SevenNet-l3i5 (machine-learned potential) run on MgRu₄FeGa₂ (space group No. 123), neutral Mg-on-Ga antisite defect (MgGa) (14-fold site), 32-atom supercell, referenced to the pure elements (remark: not the ground state) finished: formation energy = 1.10 eV
DFT-r2SCAN run on NbPdZn2, (110) film, about 8 Å thick (on the ordered crystal's own axes), with Ta for the outermost Nb finished: density of states within about 0.2 eV of the Fermi level = 0.636 states/eV per atom